hexagonal NiP (space group P63/mmc, No. 194) / PBEsol / density of states within about 0.2 eV of the Fermi level: 0.416 states/eV per atom / mean Fermi velocity: 5.918 10⁵ m/s
orthorhombic ZrNbTi2Si4 (space group Pmm2, No. 25) / revTPSS / density of states within about 0.2 eV of the Fermi level: 0.590 states/eV per atom
trigonal GaSbI (space group P-3m1, No. 164) / PBE+D3(BJ) / density of states within about 0.2 eV of the Fermi level: 0.393 states/eV per atom
tetragonal WSi2 / PBE / density of states within about 0.2 eV of the Fermi level: 0.084 states/eV per atom